First-principles data

Ga$_{2}$SnTe (space group No. 122) by r²SCAN, on the structure from HSEsol => electronic permittivity in r2SCAN 15.85
BaZr(BO$_{3}$)$_{2}$ (space group No. 167) by r2SCAN => density 4.37 g/cm³, energy above competing phases -24 meV/atom, cohesive energy 6.89 eV/atom